Fm-3m BaSe(100) on Fm-3m SrS(100) by r2SCAN+rVV10 => work of separation per unit area 0.377 J/m^2, shortest interfacial contact distance 3.26 angstrom, interface dipole potential 0.0973 eV
Cmcm V2B3(010) on Fm-3m HfN(100) by r2SCAN+rVV10 => work of separation per unit area 2.78 J/m^2, shortest interfacial contact distance 2.20 angstrom, ΔΦ (V2B3 relative to HfN) 1.95 eV